Simulation summary

[PET-MAD-S 1.6 (machine-learned potential)] ordered In₀.₆Al₀.₄As (space group R3̄m, no. 166): ΔE_f = -0.19 eV per atom
[SevenNet-0 (machine-learned potential)] Co1 Pt1 Rh1 Ta1 (space group Pmmm, no. 47): lowest Γ-point phonon frequency excluding acoustic modes (imaginary reported as negative) = 76.65 cm-1
[DFT (PBEsol)] MnRhCoAl (space group F-43m): Debye temperature from elastic constants = 514.0 K
[vdW-DF2] Al2 Ru1 (space group Pnma, no. 62): mean atomic volume = 14.8 A^3/atom
[DFT (r2SCAN)] C1 Ga2 Mo2 (space group P6₃/mmc, no. 194), -0.8% axial strain in the [0001] direction: density of states within about 0.2 eV of the Fermi energy = 0.395 states/eV per atom, elastic strain energy = 0.772 meV per atom, uniaxial stress (tension positive) = -2.471 GPa
[DFT (r2SCAN)] Hg3 S5 Se3 Zn5 (space group P3m1, no. 156), +1% equibiaxial strain in (0001), other strain components zero: elastic strain energy = 1.836 meV per atom, average in-plane normal stress (+ tensile, − compressive) = 1.346 GPa
[DFT (r2SCAN)] B4 Ta1 W3 (space group Amm2, no. 38), (100) in-plane biaxial strain of +3%: mean atomic volume = 11.0 A^3/atom
[DFT (PBEsol)] LiY2RuO6 (space group P21/c): ΔE_f = -2.58 eV per atom
[MACE-MPA-0 (machine-learned potential)] YSc3O6 (space group R-3): mean atomic volume = 13.5 A^3/atom
[DFT (LDA)] Cr1 Ni2 Se4 (space group P4̄2m, no. 111) (remark: doubtful: it includes the strain energy of another functional's geometry): ΔE_f = -0.30 eV per atom
[DFT (PBEsol)] Cu2TeS (space group Cmc21): density of states within about 0.2 eV of the Fermi energy = 0.246 states/eV per atom, arithmetic mean of the Voigt and Reuss shear moduli = 14.79 GPa, VRH Young's modulus = 40.93 GPa, Poisson's ratio (Hill) = 0.384, speed of sound (longitudinal, polycrystalline) = 3.603 km s⁻¹, polycrystalline shear wave velocity = 1.564 km s⁻¹
[rSCAN] Ag1 Mo1 (space group R3̄m, no. 166): calculated VBM–CBM gap = 0.00 eV
[DFT (LDA)] Al1 In1 Si2 Te6 (space group P312, no. 149): conduction-band effective mass = 0.21 mₑ
[DFT (PBEsol)] IrIn2 (space group Fm-3m), on the lattice of IrPb2: K_0 = 61 GPa
[BEEF-vdW] Nb5Si3 (space group I4/mcm), +3% uniaxial strain along [100]: density of states within about 0.4 eV of the Fermi energy = 0.452 states/eV per atom
[rVV10] C₆H₄F₄I₂N₂ (space group P1̄, no. 2): calculated smallest direct gap = 2.972 eV